Calculated properties

Calculations on AlInZn (space group Pm) with r²SCAN yield a nearest-neighbour bond length d(Zn–Al) of 2.51 angstrom and a nearest-neighbour bond length d(In–Al) of 2.88 angstrom. With r²SCAN, we obtain for Au$_{7}$Pd$_{5}$Sr (space group Imm2) a mean Sr Bader volume of 17.4 Å^3, a mean Pd Bader volume of 16.0 Å^3 and a mean Au Bader volume of 19.7 Å^3. Calculations on C$_{4}$H$_{16}$B$_{2}$N$_{2}$ (space group P-1) with r2SCAN+rVV10 yield an average QTAIM charge of C of 0.31 e, an average QTAIM charge of H of -0.14 e, an average QTAIM charge of B of 2.03 e and an average QTAIM charge of N of -1.53 e. Calculations on AgYCaTe$_{2}$Se (space group Cmcm) with r2SCAN+rVV10 yield a calculated SOC-corrected minimum direct gap of 1.24 eV. Calculations on SnCu$_{2}$AgF$_{8}$ (space group C2/m) with r²SCAN yield a local magnetic moment on Cu of 0.43 μB. Calculations on Mg2HfZr3N6 (space group C2/m) with r²SCAN yield an average QTAIM charge of Mg of 1.73 e, an average QTAIM charge of Hf of 2.26 e, an average QTAIM charge of Zr of 2.13 e and an average QTAIM charge of N of -2.02 e. With r²SCAN, we obtain for Hf$_{2}$MnCaN$_{4}$ (space group Cmcm) an electric field gradient V$_{zz}$ at Ca of 2.92 ×10²¹ V/m², a η$_{Q}$(Ca) of 0.52, a magnitude of e²qQ/h at the Ca site of 2.88 MHz, a highest NQR transition frequency for Ca of 0.599 MHz, an electric field gradient V$_{zz}$ at Mn of 1.36 ×10²¹ V/m² and a η$_{Q}$(Mn) of 0.24. Calculations on Au$_{2}$PbS$_{4}$ (space group I4$_{1}$/a) with r²SCAN yield an average QTAIM charge of Pb of 1.14 e, an average QTAIM charge of Au of 0.43 e and an average QTAIM charge of S of -0.50 e. Calculations on TiHfAs$_{2}$Te$_{2}$ (space group Imm2) with r²SCAN yield a bulk resistivity times mean free path along the axis where the product is largest of 128 ×10⁻¹⁶ Ω m². With r²SCAN, we obtain for Zn$_{2}$Pt$_{3}$Sc (space group P4/mmm) an electric field gradient V$_{zz}$ at Sc of -2.94 ×10²¹ V/m², a η$_{Q}$(Sc) of 0.00, a magnitude of e²qQ/h at the Sc site of 15.7 MHz, a highest NQR transition frequency for Sc of 3.35 MHz, an electric field gradient V$_{zz}$ at Zn of -0.70 ×10²¹ V/m² and a η$_{Q}$(Zn) of 0.00. Calculations on MgCr$_{3}$S$_{6}$O$_{24}$ (space group P1) with r2SCAN+U shifted to the HSE06 gap yield a long-wavelength refractive index of 2.04, an optical dielectric constant of 4.17, a refractive index at 589 nm of 1.55, a double refraction at long wavelengths of 0.354, a birefringence (λ = 589 nm) of 0.264 and a threshold energy for direct absorption of 1 per micrometer of 1.09 eV. With r²SCAN, we obtain for RhCa$_{2}$O$_{4}$ (space group Pbam) a bulk resistivity times mean free path along the axis where the product is largest of 475 ×10⁻¹⁶ Ω m² and a degree of spin polarization of the current of -100 %. With r2SCAN+rVV10, we obtain for YTl$_{2}$LiCl$_{6}$ (space group P2$_{1}$/c) a volume per atom of 26 Å^3/atom. With r2SCAN+U, we obtain for GaInMnF$_{6}$ (space group P312) a compression modulus of 38 GPa. With r2SCAN+rVV10, we obtain for PbFCl-type CaIF a density-of-states mass of conduction electrons of 1.6 mₑ, a N$_{C}$ (300 K) of 4.9e+19 cm⁻³, an energy distance from the lowest conduction band to the next of 0.00 eV, an effective mass of a hole (m*$_{h}$) of 0.88 mₑ, a DOS effective mass m*$_{DOS}$ (holes) of 7.5 mₑ and a N$_{v}$ at 300 K of 5.2e+20 cm⁻³. With r²SCAN, we obtain for Mg2CrPd8 (space group C2/m) a ΔE$_{f}$ of -0.4 eV per atom. With r2SCAN+rVV10, we obtain for AmCsTe$_{4}$ (space group P4/nbm) a Fermi-level DOS projected onto Am 6d orbitals (per eV per Am atom) of 0.16, a Fermi-level DOS projected onto Am 5f orbitals (per eV per Am atom) of 1.71, a Fermi-level DOS projected onto Te 5s orbitals (per eV per Te atom) of 0.004 and a Fermi-level DOS projected onto Te 5p orbitals (per eV per Te atom) of 0.24. With r²SCAN, we obtain for MnMgCa$_{2}$Se$_{4}$ (space group P2/m) a largest spin magnetic moment in an atom-centered sphere of 4.50 μB. Calculations on YZnInSe3 (space group Cmcm) with r2SCAN+rVV10 yield an average QTAIM charge of Y of 1.94 e, an average QTAIM charge of Zn of 0.69 e, an average QTAIM charge of In of 0.69 e and an average QTAIM charge of Se of -1.11 e. Calculations on YMn2AlC (space group Cmcm) with r²SCAN yield a volume per atom of 15 Å^3/atom. With r2SCAN shifted to the HSE06 gap, we obtain for Ga$_{5}$P$_{3}$Se$_{2}$S (space group Pmm2) a real part of the refractive index for E ∥ a at 589 nm of 2.95, a b-axis refractive index at 589 nm of 2.95 and a refractive index n$_{c}$ at 589 nm of 2.96. Calculations on NiNF (space group P-3m1) with HSE06 yield a calculated smallest valence-to-conduction band separation at the same k-point of 2.29 eV. Calculations on SnBa$_{4}$Ge (space group C2/c) with r²SCAN yield a plasma energy of 1.70 eV, a r.m.s. Fermi speed of 3.91 ×10⁵ m/s, a ρ$_{0}$ × λ of 77.8 ×10⁻¹⁶ Ω m², a lowest Drude plasma frequency of 0.75 eV, a max. plasma freq. of 2.64 eV and a product of resistivity and electron mean free path along the most favourable axis of 38.7 ×10⁻¹⁶ Ω m². With r2SCAN+rVV10 shifted to the HSE06 gap, we obtain for MoO3·H2O (space group P-1) a long-wavelength refractive index of 1.97, an optical dielectric constant of 3.90, a refractive index at 589 nm of 2.03, a double refraction at long wavelengths of 0.220, a birefringence (λ = 589 nm) of 0.239 and an Abbe value of 26.